hybrid DFT (HSE06) run on Cu3BiSe4 [C2/m] finished: electronic density of states near the Fermi level (within about 0.2 eV) = 0.288 states/eV per atom
DFT (LDA) run on NbS (niobium monosulfide) [I4_1md, tetragonal] finished: polycrystalline longitudinal sound velocity = 7.137 km/s, transverse wave speed cT in a polycrystalline solid = 3.943 km/s, elastic Debye temperature θD = 530.7 K
DFT (r2SCAN) run on Sr3TeS6 [C2/m, monoclinic] (remark: doubtful: the gap is so narrow that the bands may be inverted) finished: me* = 0.60 m_0
DFT (r2SCAN) run on TiFe2Ag2Se6 [P-31m, trigonal] finished: net magnetic moment μ = 0.51 μB/atom
DFT (r2SCAN) run on MnCdNi2 [I4/mmm] finished: electronic density of states near the Fermi level (within about 0.4 eV) = 0.346 states/eV per atom, largest local spin magnetic moment μ_spin = 4.001 μ_B, orbital magnetic moment of the most magnetic element = 0.013 μ_B
DFT (PBEsol) run on V2Zn2Se3S3 [Pm, monoclinic] (remark: doubtful: it relaxed to a cell whose proportions differ from the given one's by over 8%) finished: electronic density of states near the Fermi level (within about 0.2 eV) = 0.452 states/eV per atom, spin polarization near the Fermi level = -11.94 %, largest local spin magnetic moment μ_spin = 0.783 μ_B
HISS run on Ru7V [Fm-3m, cubic] finished: theoretical band gap Eg = 0.00 eV
TASK run on Zn2CdSe2Te [P3m1, trigonal] finished: orientationally averaged effective hole mass (harmonic average) = 0.400 m_0
DFT (r2SCAN) run on Nb2CoLaO7Br [P4/mmm, tetragonal], +1.5% biaxial (001) strain at constant perpendicular cell length finished: nearest-neighbor distance averaged over all atoms = 2.068 Å, min. Br–1NN distance = 2.790 Å, longest center-to-vertex distance in the Br coordination polyhedron = 2.790 Å
SCAN run on GaAlCs2C4O12 [P-1, triclinic] finished: theoretical band gap Eg = 4.76 eV
AK13 run on Li2SiSe3 [Cc, monoclinic] finished: theoretical band gap Eg = 3.45 eV
DFT (PBEsol) run on Mg5HgSSe5 [R3] finished: orientationally averaged effective hole mass (harmonic average) = 0.469 m_0
DFT (r2SCAN) run on Ti6Sc2N [Fm-3m, cubic] finished: lattice parameter along the a axis = 8.467 Å, crystal density = 4.279 g cm⁻³, nearest-neighbor distance averaged over all atoms = 2.339 Å, min. Ti–1NN distance = 2.152 Å, longest center-to-vertex distance in the Ti coordination polyhedron = 2.152 Å
DFT (PBEsol) run on NiLa2Se4 [Fmmm, orthorhombic] finished: average volume per atom = 23.3 Å^3/atom
DFT (LDA) run on Ag3AuBa2Ge4 [P-4m2, tetragonal], pressurized to 3 GPa finished: electronic density of states near the Fermi level (within about 0.2 eV) = 0.466 states/eV per atom
PET-OMat-S (machine-learned potential) run on Mg3Au8 [C2/m, monoclinic] finished: E_form = -0.44 eV per atom